Task: estimate the ωB97M-V/SMD//B3LYP-D4 with no outer waters result for [RuOF4(HF)] in aqueous solution (distorted octahedral, triplet).
Answer: smallest Ru–F Wiberg bond index (WBI) 0.57, Ru–F Wiberg bond index (highest value) 0.65, Wiberg bond order from Ru to HF 0.09 and Wiberg bond index for Ru–O(oxido) 1.87

Task: estimate the ωB97M-V/SMD//B3LYP-D4 with no outer waters result for [RuF4(OH)(H2O)]− in water (octahedral structure, 2S + 1 = 3).
Answer: smallest Ru–F Wiberg bond index (WBI) 0.45, Ru–F Wiberg bond index (highest value) 0.55, Wiberg index for the ruthenium–hydroxide bond 0.77 and Ru–OH2 Wiberg bond index 0.25